First-principles data

At the DD-r²SCAN + one-dimensional multiphonon theory with HSE06 coupling level, S on O's site next to a vacancy of O in monoclinic HfO2 (P21/c) (on the O site with 3 Hf neighbours at a mean 2.08 Å and the O site with 3 Hf neighbours at a mean 2.08 Å, net spin 1 μB at charge -1 and 0 μB at charge -2) (remark: it has rearranged away from the named sites; one charge is never the lowest (negative U); such values missed their lab check badly, and real capture can be far faster) shows a direct multiphonon-emission cross section for conduction-band electron capture at 300 K, q = -1 of 1.6e-17 cm². According to r²SCAN + one-dimensional multiphonon theory with HSE06 coupling, a N-site vacancy next to Mn incorporated on the Ga sublattice (V_{N}–Mn_{Ga}) in alpha-gallium(III) nitride (μ_tot(q = +1) = 4 μB, μ_tot(q = 0) = 5 μB, q = +1 in a metastable atomic configuration) (remark: from an extrapolated curve; such values missed their lab check badly, and real capture can be far faster) has a hole-capture cross section of the 0 charge state at 300 K, direct multiphonon process of 1.6e-16 cm². At the DD-r²SCAN + one-dimensional multiphonon theory with HSE06 coupling level, B incorporated on the Si sublattice (B_{Si}) in 3C-silicon carbide (F4̄3m) (μ_tot(q = 0) = 1 μB, μ_tot(q = -1) = 0 μB) (remark: such values missed their lab check badly, and real capture can be far faster) shows a direct multiphonon-emission cross section for conduction-band electron capture at 300 K, q = 0 of 2.4e-17 cm².